r²SCAN gives GeSn₈C [R3m] a volume of 30 Å³/atom.

PET-MAD-S 1.6 (machine-learned potential) predicts that ordered Zr₀.₅Ti₀.₅GeSe [P4mm] has a lowest optical phonon at the zone centre (negative if imaginary) of 104.8 cm⁻¹.

GGA-PBEsol gives In3Ga2As3Sb2 [Imm2] a formation energy of -0.1 eV/atom.

PBEsol+DMFT gives Heusler MnCo₂Ge a largest lasting moment of a d shell in the paramagnet of 3.368 μB and a largest instantaneous moment of a d shell of 3.554 μB.

SCAN predicts that PbIn₂Te₄ [I422] has a mean electron effective mass of 0.15 m_e.

r2SCAN+rVV10 gives C5FeO5 [C2/c] (-2.4% biaxial strain in the (100) plane) (remark: doubtful) a hole mass (harmonic mean over directions) of 5.872 m_e.

PET-OMat-S (machine-learned potential) gives ZrPtGe [Pnma] (+0.5% biaxial strain in the (001) plane) an energy relative to the unstrained cell of 0.763 meV/atom and a mean in-plane stress, positive in tension of 1.386 GPa.

r²SCAN gives MgHfTiO₅ [Cmc2₁] (+0.8% biaxial strain in the (001) plane) a longest distance from Hf to its first shell of neighbours of 2.217 Å and a strain normal to the (001) plane of -0.540 %.